We ran PBEsol on Ag4 As3 Mg4 Sb1 (space group P-43m, no. 215) (remark: doubtful: the cell and its end members may not have kept one structure) and found that its energy of mixing from MgAgSb and MgAgAs in the F-43m structure is 9.420 meV/atom.